Simulation summary

crystal, theory, remark, result
Fm-3m Xe(100)/P-4m2 InGaAs2(100) [zincblende (110)] interface, r²SCAN+rVV10 with HSE06 band edges, -, VBM of Xe relative to InGaAs2 -3.19 eV; CBM of Xe relative to InGaAs2 3.22 eV
P4/nmm TaMoN(001) on top of Fm-3m MgO(100), r²SCAN+rVV10 with HSE06 band edges, this method failed a lab check: a barrier's change between two metals on one substrate, n-type Schottky barrier height 1.57 eV; p-type Schottky barrier height 5.13 eV